Calculated properties

When CuCoNiGe2 (No. 6) (superlattice, 2/2 stacking) is calculated with DFT (PBE), the atomic volume is 13.1 Å³ per atom.

When NiPd (No. 187) (superlattice, 3/3 stacking) is calculated with DFT (PBE), the theoretical bandgap energy is 0.00 eV.

We ran DFT (PBE) on a 2D sheet of WSe2 and found that its theoretical Eg (direct) is 1.708 eV.

We ran PBE+D3(BJ) on a 2D sheet of CdF2 and found that its ionization energy is 8.85 eV.

We ran PET-OMat-S (machine-learned potential) on In2Al2SbAsP2 (Pmm2) (3 + 3 superlattice) and found that its atomic volume is 26.3 Å³ per atom.

We ran r2SCAN meta-GGA on Ni3Sn2Sb2 (No. 8) and found that its average DOS within approximately ±0.4 eV of the Fermi level is 0.393 states/eV per atom.

We ran PET-OMat-S (machine-learned potential) on MoWN2 (P-6m2) (4 + 4 superlattice) and found that its ΔHf is -0.38 eV per atom.

When PbMgSe2 (P63mc) is calculated with PET-OMAD-S (machine-learned potential), the ΔHf is -0.72 eV per atom.